First-principles data

With r2SCAN meta-GGA, we obtain for the C–C complex (C_{N}–C_{N}) in sinoite (disilicon dinitride oxide) (charge +2) (remark: such values missed their lab check) a N 1s binding energy shift relative to defect-free bulk in the initial-state approximation (single atom 2.6 Å from the defect centre) of 0.74 eV, an O 1s binding energy shift relative to defect-free bulk in the initial-state approximation (single atom 2.8 Å from the defect centre) of 1.75 eV, a N 1s binding energy shift relative to defect-free bulk in the initial-state approximation (single atom 2.9 Å from the defect centre) of 1.45 eV, an O 1s binding energy shift relative to defect-free bulk in the initial-state approximation (single atom 2.9 Å from the defect centre) of 1.14 eV, an O 1s binding energy shift relative to defect-free bulk in the initial-state approximation (single atom 3.0 Å from the defect centre) of 1.12 eV and an O 1s binding energy shift relative to defect-free bulk in the initial-state approximation (single atom 3.2 Å from the defect centre) of 1.29 eV.
Calculations on Sc on Al's site next to Ti on Al's site in wurtzite AlN (P63mc) (charge +1) with r2SCAN meta-GGA (remark: such values missed their lab check) yield a N 1s binding energy shift relative to defect-free bulk in the initial-state approximation (single atom 1.2 Å from the defect centre) of 0.99 eV, a N 1s binding energy shift relative to defect-free bulk in the initial-state approximation (single atom 2.0 Å from the defect centre) of 1.22 eV, an initial-state N 1s BE shift vs. the perfect crystal (avg. of 2 atoms, 2.6 Å from defect center) of 0.23 eV, an initial-state N 1s BE shift vs. the perfect crystal (avg. of 2 atoms, 3.0 Å from defect center) of 0.99 eV, a N 1s binding energy shift relative to defect-free bulk in the initial-state approximation (single atom 3.4 Å from the defect centre) of 0.29 eV and a N 1s binding energy shift relative to defect-free bulk in the initial-state approximation (single atom 4.3 Å from the defect centre) of 0.74 eV.